With B3LYP-D4/C-PCM, we obtain for the second saddle point along the reaction path for In–N bond rupture by HF in water-solvated In(NH2)2(NH3)-NHIn(NH2)2(NH3) (cluster model for InN) (3 further explicit waters, etchant at 1 mol/L, a path on which the metal first binds the new group; at this point: In-N breaks) an In-N bond distance (bond to the leaving group) of 3.099 Å and an imaginary frequency magnitude of 134 cm⁻¹. With B3LYP-D4/C-PCM, we obtain for the TS of water-induced In–N bond cleavage in In(OH)2(H2O)–NHIn(OH)2(H2O), an InN cluster model, in aqueous solution (3 further explicit waters, in pure water, hydrolysis; at this point: In-N breaks and H transfer) an In-N bond distance (bond to the leaving group) of 2.919 Å and an imaginary frequency magnitude of 140 cm⁻¹. With B3LYP-D4/C-PCM, we obtain for the second transition state in the aqueous cleavage of the In-N bond of InCl2(H2O)-NHIn(OH)2(H2O) (a cluster model of InN) by HCl (3 further explicit waters, etchant at 1 mol/L, its parts already together, a path on which the metal first binds the new group; at this point: In-N breaks and 2 H transfers) an In-N bond distance (bond to the leaving group) of 2.982 Å and an imaginary frequency magnitude of 159 cm⁻¹.